Computed values

SnInCuSe4 in No. 82
functional: r2SCAN+rVV10
rms displacement along one axis at 0 K (Cu): 0.055 Å
rms displacement along one axis at 0 K (In): 0.042 Å
rms displacement along one axis at 0 K (Sn): 0.040 Å
rms displacement along one axis at 0 K (Se): 0.045 Å

Sr2PN3 in No. 64, holes
functional: HSE06 + SOC
highest power factor over relaxation time (300 K): 11 ×10¹⁰ W/(m K² s)
highest power factor over relaxation time (600 K): 26 ×10¹⁰ W/(m K² s)
highest power factor over relaxation time (900 K): 38 ×10¹⁰ W/(m K² s)

Al3AsTe3 in No. 8
functional: r2SCAN+rVV10 and r2SCAN
elastic constant (C46): 6.4 GPa

SbSe in No. 164
functional: r2SCAN+rVV10
rms displacement along one axis at 298 K (Sb): 0.144 Å
rms displacement along one axis at 298 K (Se): 0.122 Å

Ru3Bi3O11 in No. 201
functional: DFT (r2SCAN)
mean phonon frequency: 336 cm-1
Debye temperature of the mean phonon frequency: 644 K
widest phonon gap: 11 cm-1
zero point energy: 62.4 meV/atom
isochoric specific heat at 298 K: 0.300 J/(g K)

IrLaBa3O6 in No. 167, at a temperature of 600 K
functional: DFT (r2SCAN)
lattice thermal conductivity (a): 1.9 W/(m K)
lattice thermal conductivity (b): 1.9 W/(m K)
lattice thermal conductivity (c): 2.8 W/(m K)

IrCoLa2O6 in No. 14
functional: PBEsol+U
electronic permittivity: 8.67
ionic permittivity: 13.3
refractive index: 2.94
birefringence: 0.326
reflectance below the gap: 0.243
electronic polarisability: 21.2 Å³ per formula unit

TlHgAsS3 in Cmce
functional: r2SCAN and r2SCAN+rVV10
highest polar longitudinal frequency: 383 cm-1

eta-carbide Al2NiTi3C
functional: DFT (r2SCAN)
volume: 13.3 Å³ per atom

Y3Ge5 in Fdd2, at 600 K
functional: DFT (r2SCAN)
remark: metallic, and in good metals electrons carry most of the heat; by r2SCAN, their part is 6 W/(m K) at 300 K; the lattice part leaves out scattering by electrons, so may be too high
lattice thermal conductivity: 0.85 W/(m K)
isotopically pure lattice thermal conductivity: 0.85 W/(m K)
lattice thermal conductivity in 100 nm grains: 0.77 W/(m K)
lattice thermal diffusivity: 0.44 mm²/s
isochoric heat capacity: 1.91 MJ/(m³ K)
heat capacity weighted anharmonic linewidth percent of frequency: 6.5

Ruddlesden-Popper Zr2Ba3S7 in No. 136, at a temperature of 300 K
functional: r2SCAN+rVV10
median free path (heat carriers): 2.5 nm
median speed (heat carriers): 2.1 km/s
median lifetime (heat carriers): 0.81 ps

MnTi2O5 in Cmcm
functional: r2SCAN+U and HSE06
strongest infrared line: 377 cm-1
strongest infrared line's intensity: 3170 km/mol
total infrared intensity: 11291 km/mol
highest polar longitudinal frequency: 844 cm-1

Al2SiSe in I-42d, electrons
functional: HSE06 + SOC
Seebeck coefficient at 300 K (doping 1e+18 per cm³): -436 μV/K
Seebeck coefficient at 300 K (doping 1e+19 per cm³): -246 μV/K
Seebeck coefficient at 300 K (doping 1e+20 per cm³): -100 μV/K
Seebeck coefficient at 300 K (doping 1e+21 per cm³): -27 μV/K

Sr2PtInO6 in P21/c
functional: DFT (r2SCAN)
mean on site force constant (Sr): 105 N/m
mean on site force constant (Pt): 662 N/m
mean on site force constant (In): 243 N/m
mean on site force constant (O): 161 N/m

wurtzite AlSb
functional: r2SCAN+rVV10
rms displacement at 298 K (Al, c): 0.103 Å
rms displacement at 298 K (Al, perpendicular to c): 0.106 Å
rms displacement at 298 K (Sb, c): 0.094 Å
rms displacement at 298 K (Sb, perpendicular to c): 0.099 Å

Hg2SeS in I-42d, electrons
functional: r2SCAN + SOC
remark: The undoped crystal's own electrons and holes change the coefficient by 10 μV/K or more up to 10¹⁸ per cm³ at 300 K, up to 10¹⁹ at 600 K and up to 10¹⁹ at 900 K, and the second set's often at heavier doping and lower temperature too. Those values hang on the gap, and on giving electrons and holes the same relaxation time. r2SCAN can close a real gap. HSE06 gives these bands a gap of 0.01 eV
Seebeck coefficient at 600 K (doping 1e+18 per cm³): -44 μV/K
Seebeck coefficient at 600 K (doping 1e+19 per cm³): -71 μV/K